Calculated properties

- MoW<sub>3</sub> intermetallic (Immm), (010) biaxial strain, ε = +1%: PET-OMat-S (machine-learned potential) lowest ω<sub>opt</sub>(Γ) (< 0 if imaginary) 116.3 cm⁻¹
- chromium tin oxide CrSnO<sub>2</sub> (P6<sub>3</sub>/mmc): r2SCAN lowest ω<sub>opt</sub>(Γ) (< 0 if imaginary) 40.23 cm⁻¹
- La<sub>2</sub>Mn<sub>2</sub>O<sub>3</sub>Te<sub>2</sub> (Immm): LAK maximum local spin moment 4.345 μ_B
- tantalum oxide Ta<sub>6</sub>O (C2/m): r2SCAN+SOC mean density of states in a window of roughly ±0.2 eV centred on E<sub>F</sub> 0.499 states/eV per atom